DFT results

With r²SCAN, we obtain for monoclinic ScSi₂O₆ (C2/c) a mass density of 3.03 g/cm³, a signed distance to the hull of all other phases (positive above) of 38 meV/atom and an atomization energy per atom of 6.45 eV/atom.